Crystal & Method & Remark & Adatom–Ta bond length (shortest) at the most stable site [angstrom] & Height above the topmost atom of the clean surface at the most stable adsorption site [angstrom] & q$_{Bader}$ at the most stable adsorption site [e] & abs(m$_s$) of the adatom from Hirshfeld partitioning, lowest-energy adsorption site [μ_B] \\
\hline
W monomer on Ta(110) with a quarter of the first-layer atoms replaced by Pd & r²SCAN+rVV10 & the added element's arrangement is assumed & 2.47 & 1.38 & -0.43 & 0.00 \\
single H adatom on clean TaC(100) & r²SCAN+rVV10 & - & 1.81 & 1.82 & -0.48 & 0.00 \\